{"formula": "one adsorbed Ir atom on a (110)-oriented Ta substrate compressed by 1.5% along both in-plane directions", "xc": "r2SCAN+rVV10", "adatom–Ta bond length (shortest) at the lowest-barrier diffusion transition state [Å]": 2.40, "saddle-point height over the outermost atom of the clean surface, lowest-energy hopping path [Å]": 1.81, "atoms-in-molecules (AIM) charge at the saddle point of the minimum-barrier hop [e]": -1.14, "abs(μ_spin) on the adatom (Hirshfeld, easiest-hop saddle) [μB]": 0.00}